First-principles data

rev-vdW-DF2 run on reaction SiH3N(CH3)2* → N(CH3)2* + SiH3* on Si-terminated CoSi2(111) precovered with 3.4 acac per nm², 1.49 nm² cell, acac: acetylacetonate (remark: the layer has a lower arrangement that the search missed; the surface itself rearranges; counts from the reactant's rearranged layer; the top may be too high, as its layer is in a higher form than the reactant's) finished: TS N···Si distance (bond cleavage) = 2.27 Å, TS imaginary mode frequency with a frozen slab (absolute value) = 35 1/cm, total net Bader charge of the adsorbed species in the TS geometry = -0.69 e, ΔZPE‡ (forward) = 0.06 eV